Formula; Symmetry; System; Method; Remark; Result; experimental value
high-temperature clinoenstatite (MgSiO3); C2/c; -; r2SCAN meta-GGA; -; K0 120 GPa; bulk modulus 104 GPa (clinoenstatite HP-C2/c, high-pressure phase)
Li3Co3Ge6O16; P21; -; r²SCAN+U; the magnetic order is undecided; "max. atomic moment 2.51 μ_B; magnetisation μ0M 0.00 T; E(lowest non-FM order) − E(FM) -3 meV per magnetic atom"; -
tetragonal NaBrF4(100) surface; No. 140; -; r²SCAN+rVV10; -; surface energy σ 0.24 J m⁻²; -
trigonal HgPd2Te3(0001) surface; No. 164; -; DFT (PBEsol); -; surface energy σ 0.30 J m⁻²; -
hexagonal Hf6RePb2; No. 189; -; r²SCAN+rVV10; -; "ratio of the second-largest to the largest principal plasma energy 0.44; solar absorptance of a flat surface 46 %; T_vis (daylight, 10 nm thick film) 25 %; −ε′/ε″ (633 nm) 0.00; power reflection coefficient at 633 nm 50 %; ΔR between polarizations at 633 nm 6 points"; -
CuZn2InSe4; I-42m; (101) surface; r²SCAN+rVV10; -; surface energy σ 0.63 J m⁻²; -
orthorhombic BaYAgTe3; No. 63; -; HSE06 hybrid DFT; -; "calculated Eg^dir 1.68 eV; calculated band gap including spin-orbit coupling 1.09 eV"; -
LaAs2; P21/c; -; HSE06 hybrid DFT; -; calculated Eg 0.44 eV; -
HfTeS; P3m1; -; DFT-LDA; -; "shear modulus G 23 GPa; Young's modulus 56 GPa"; -
BaCu2O4; I41/a; -; r²SCAN+U; -; E_form -1.38 eV per atom; -
trigonal Ac2O3; No. 164; -; r2SCAN meta-GGA; -; magnetic moment per atom 0.00 μ_B/atom; -
hexagonal CaGa2(10-12) surface; No. 194; -; r²SCAN+rVV10; -; electron work function 3.34 eV; -
Rb2SnTe5; I4/mcm; -; r²SCAN+rVV10; -; "shear modulus G 12 GPa; Young's modulus 30 GPa"; -
zinc-blende BeS; No. 216; -; r2SCAN meta-GGA; -; "1/α at 30.4 nm (TDDFT) 266.8 nm; 1/α at 58.4 nm (TDDFT) 11.2 nm; reflectivity at 30.4 nm (TDDFT) 0.37 %; reflectivity at 58.4 nm (TDDFT) 22.3 %"; -
rhombohedral Hf4C3; No. 166; -; r2SCAN meta-GGA; -; E_form -0.95 eV per atom; -
tetragonal RbInTe2; No. 140; -; r2SCAN meta-GGA; -; "ρ 5.06 g/cc; formation energy with respect to competing phases -65 meV/atom; cohesive energy 2.83 eV per atom"; -
hexagonal Hf2ZnN; No. 194; non-spin-polarized; r2SCAN meta-GGA; -; volume 15.5 Å³ per atom; -
orthorhombic HoNiC2; No. 38; -; r2SCAN meta-GGA; -; "shear modulus G 108 GPa; Young's modulus 269 GPa"; -
triclinic KAsO3(102) surface; No. 2; -; r2SCAN meta-GGA; -; surface energy σ 0.25 J m⁻²; -
orthorhombic Ca2Ru2Al; No. 71; -; r2SCAN meta-GGA; -; "ρ 4.92 g/cc; formation energy with respect to competing phases 89 meV/atom; cohesive energy 4.27 eV per atom; electronic density of states at the Fermi level N(EF) 0.42 per eV per atom"; -
orthorhombic TiMo; No. 65; -; r²SCAN, for the best-conducting or the mean polarisation; above a zero of ε1 at 3.28 eV that is too damped to count; lowest plasmon energy ħω_p (highest-conductivity or averaged polarization) 10.73 eV; -
tetragonal ScMgMo; No. 129; -; r2SCAN meta-GGA; -; volume 20.3 Å³ per atom; -
Y2ZrPd3Al3; Amm2; -; r2SCAN meta-GGA; -; K0 112 GPa; -
cubic Lu3Sb5O12; No. 217; temperature: 300, grain: 20; Boltzmann equation in PBEsol; -; "isotropic average of κph at T = 300 K from the Peierls-Boltzmann equation at the PBEsol level 1.22 W/mK; lattice thermal conductivity along the least conductive direction at 300 K (BTE, PBEsol) 1.22 W/mK; lattice thermal conductivity anisotropy κ_max/κ_min at 300 K (PBEsol, BTE) 1.00; PBEsol-BTE average phonon linewidth normalized by frequency at 300 K 5.37 %; relative contribution of phonon coherences to the lattice thermal conductivity at 300 K (BTE, PBEsol) 39.11 %; average lattice thermal conductivity for a grain size of 20 nm at 300 K (BTE, PBEsol) 0.846 W/mK"; -
monoclinic HfSnO4; No. 13; -; r²SCAN+rVV10; -; "ρ 8.34 g/cc; formation energy with respect to competing phases 33 meV/atom; cohesive energy 6.47 eV per atom"; -
trigonal YZr3Al8; No. 156; -; r2SCAN meta-GGA; -; calculated Eg 0.00 eV; -
orthorhombic Y3Cu4Si4; No. 71; -; r²SCAN+rVV10; -; volume 16.6 Å³ per atom; -
NiRh2Se4; C2/m; -; r²SCAN+rVV10; -; E_form -0.44 eV per atom; -
Y5Pd2Al3; Cmcm; -; r2SCAN meta-GGA; -; E_form -0.60 eV per atom; -
triclinic Bi4O7; No. 2; -; r2SCAN meta-GGA; -; "shear modulus G 41 GPa; Young's modulus 105 GPa"; -
orthorhombic BaTa6O16; No. 38; -; r²SCANh; -; "calculated Eg^dir 4.33 eV; calculated band gap including spin-orbit coupling 3.56 eV; ρ 8.19 g/cc; formation energy with respect to competing phases 6 meV/atom"; -
tetragonal Ag2InGaS4; No. 82; -; r²SCAN with the gap of HSE06, with independent particles; -; maximum refractive index over all polarization directions at a wavelength of 1550 nm 2.48; -